Computed values

hybrid DFT (HSE06) gives tetragonal Co2GaGeSr2 (#99) (remark: doubtful: a missing or small moment may come from starting with too little spin, or none) a mean density of states in a window of roughly ±0.2 eV centred on E_F of 0.549 states/eV per atom, a G_Hill of 25.54 GPa, a Young's modulus (Voigt–Reuss–Hill average) of 59.45 GPa, an elastic stiffness c11 of 127.0 GPa, an elastic stiffness c12 of 8.02 GPa and an elastic stiffness c13 of 14.53 GPa. DFT (r2SCAN) gives orthorhombic In3SbTe2 (IST) (#71) (at the lattice parameters of Sc3SbTe2) a mean density of states in a window of roughly ±0.2 eV centred on E_F of 0.249 states/eV per atom. rev-vdW-DF2 gives AgBrCl (P21/m) (+2% uniaxial strain along [010], other dimensions held) a mean density of states in a window of roughly ±0.2 eV centred on E_F of 0.745 states/eV per atom. OFR2 predicts that SbGa3NAs3 (Pm) has a mean density of states in a window of roughly ±0.2 eV centred on E_F of 0.142 states/eV per atom. r2SCAN+rVV10 predicts that VMnIrNi (Pmmm) (-1% uniaxial strain along [100]) (remark: doubtful) has a mean density of states in a window of roughly ±0.2 eV centred on E_F of 0.790 states/eV per atom, an average Fermi velocity of 3.252 10⁵ m/s, a spin polarisation in the vicinity of the Fermi level of -33.01 %, a highest spin moment of any atom of 3.343 Bohr magnetons, a strain energy per atom of 0.605 meV atom⁻¹ and a uniaxial stress (tension positive) of -1.550 GPa. HSE06+D3(BJ) predicts that monoclinic AsAuS (#8) (remark: doubtful) has a mean density of states in a window of roughly ±0.2 eV centred on E_F of 0.302 states/eV per atom. DFT (r2SCAN) predicts that rhombohedral Al2PtSr (#160) has a mean density of states in a window of roughly ±0.2 eV centred on E_F of 0.477 states/eV per atom, an average Fermi velocity of 5.583 10⁵ m/s, a direction-averaged Drude plasma frequency of 4.613 eV, a basal-plane Drude plasma energy ħω_p of 4.927 eV, a Drude plasma energy ħω_p along the c axis of 3.911 eV and a bulk resistivity × MFP, directional mean of 16.02 10⁻¹⁶ Ω m². DFT (PBEsol) gives tetragonal AgAsBi2S2 (#119) (under 1 GPa pressure) a mean density of states in a window of roughly ±0.2 eV centred on E_F of 0.302 states/eV per atom. optB88-vdW predicts that fluorite-type PtSn2 (#225) (+2% biaxial (111) strain at constant perpendicular cell length) has a mean density of states in a window of roughly ±0.2 eV centred on E_F of 0.422 states/eV per atom, an average Fermi velocity of 8.487 10⁵ m/s, a strain energy per atom of 10.01 meV atom⁻¹ and an average in-plane stress (σ_xx + σ_yy)/2 (tensile > 0) of 3.010 GPa. DFT (r2SCAN) gives monoclinic HN2Sr2 (#15) a mean density of states in a window of roughly ±0.2 eV centred on E_F of 0.350 states/eV per atom. DFT-LDA predicts that monoclinic MoNV2 (#12) has a mean density of states in a window of roughly ±0.2 eV centred on E_F of 0.766 states/eV per atom and an average Fermi velocity of 3.562 10⁵ m/s. OFR2 gives trigonal HfPtS6W (#156) a mean density of states in a window of roughly ±0.2 eV centred on E_F of 0.186 states/eV per atom. DFT (r2SCAN) predicts that TiRu2RhAl2 (Cmmm) (+1.2% uniaxial strain along [010]) has a mean density of states in a window of roughly ±0.2 eV centred on E_F of 0.350 states/eV per atom, a strain energy per atom of 1.809 meV atom⁻¹ and a uniaxial stress (tension positive) of 3.534 GPa. hybrid DFT (HSE06) predicts that Zr2WRh (P4/mmm) has a mean density of states in a window of roughly ±0.2 eV centred on E_F of 0.505 states/eV per atom, an average Fermi velocity of 4.723 10⁵ m/s, a G_Hill of 54.70 GPa, a Young's modulus (Voigt–Reuss–Hill average) of 149.0 GPa, an elastic stiffness c11 of 234.3 GPa and an elastic stiffness c12 of 191.9 GPa. r2SCAN+D3(BJ)+SOC predicts that cubic CTaZr3 (#221) has a mean density of states in a window of roughly ±0.2 eV centred on E_F of 0.901 states/eV per atom. HISS+SOC predicts that tetragonal Cu2HfSc (#139) has a mean density of states in a window of roughly ±0.2 eV centred on E_F of 0.551 states/eV per atom and an average Fermi velocity of 5.129 10⁵ m/s. TM predicts that PtPdSi (F-43m) has a mean density of states in a window of roughly ±0.2 eV centred on E_F of 0.469 states/eV per atom and an average Fermi velocity of 6.194 10⁵ m/s. DFT (PBEsol) gives tetragonal GeNbNi (#139) a mean density of states in a window of roughly ±0.2 eV centred on E_F of 0.694 states/eV per atom, a G_Hill of 98.80 GPa, a Young's modulus (Voigt–Reuss–Hill average) of 255.2 GPa, an elastic stiffness c11 of 295.1 GPa, an elastic stiffness c12 of 162.9 GPa and an elastic stiffness c13 of 138.5 GPa. r2SCAN+SOC predicts that tetragonal Ag3Al4Cu (#123) (at the lattice parameters of Ru3CuAl4) has a mean density of states in a window of roughly ±0.2 eV centred on E_F of 0.271 states/eV per atom. hybrid DFT (HSE06) predicts that hexagonal Se2Te2TiW (#187) has a mean density of states in a window of roughly ±0.2 eV centred on E_F of 0.148 states/eV per atom. SCAN+rVV10 gives trigonal ordered In0.5Ga0.5As0.5Sb0.5 (#156) a mean density of states in a window of roughly ±0.2 eV centred on E_F of 0.087 states/eV per atom. DFT (PBEsol) predicts that trigonal BaIrO6Rh (#149) (under uniaxial strain of -1% in the [0001] direction) has a mean density of states in a window of roughly ±0.2 eV centred on E_F of 0.653 states/eV per atom, a strain energy per atom of 0.349 meV atom⁻¹ and a uniaxial stress (tension positive) of -0.752 GPa. DFT (r2SCAN) gives tetragonal Cu4FeS4 (#121) (under 4.5 GPa pressure) a mean density of states in a window of roughly ±0.2 eV centred on E_F of 0.296 states/eV per atom, a spin polarisation in the vicinity of the Fermi level of 95.52 % and a highest spin moment of any atom of 3.210 Bohr magnetons. PBEsol+SOC predicts that Au3Pd (P63/mmc) (on the lattice of Au3Cu) has a mean density of states in a window of roughly ±0.2 eV centred on E_F of 0.330 states/eV per atom. DFT (r2SCAN) predicts that orthorhombic VSi2 (vanadium disilicide) (#70) (-1.5% equibiaxial strain in (100)) has a mean density of states in a window of roughly ±0.2 eV centred on E_F of 0.440 states/eV per atom, a strain energy per atom of 8.242 meV atom⁻¹ and an average in-plane stress (σ_xx + σ_yy)/2 (tensile > 0) of -7.284 GPa. r2SCAN+rVV10 gives tetragonal AuPtSr4 (#123) a mean density of states in a window of roughly ±0.2 eV centred on E_F of 0.621 states/eV per atom. DFT (PBEsol) predicts that monoclinic Ag2Al2Mg (#12) (+3.6% biaxial (001) strain at constant perpendicular cell length) has a mean density of states in a window of roughly ±0.2 eV centred on E_F of 0.250 states/eV per atom and an average in-plane stress (σ_xx + σ_yy)/2 (tensile > 0) of 6.582 GPa. hybrid DFT (HSE06) gives orthorhombic As3Ga3InN (#38) a mean density of states in a window of roughly ±0.2 eV centred on E_F of 0.131 states/eV per atom. WC predicts that hexagonal WC (P-6m2) (+0.8% uniaxial strain along [0001]) has a mean density of states in a window of roughly ±0.2 eV centred on E_F of 0.144 states/eV per atom. hybrid DFT (HSE06) gives tetragonal PdTa2 (#129) a mean density of states in a window of roughly ±0.2 eV centred on E_F of 0.653 states/eV per atom. DFT (PBEsol) predicts that tetragonal NbPt2Zn (#123) has a mean density of states in a window of roughly ±0.2 eV centred on E_F of 0.371 states/eV per atom. DFT-LDA predicts that hexagonal Pt (platinum) (#194) has a mean density of states in a window of roughly ±0.2 eV centred on E_F of 1.704 states/eV per atom, an average Fermi velocity of 3.443 10⁵ m/s and a ΔE vs. FCC of 29.74 meV atom⁻¹.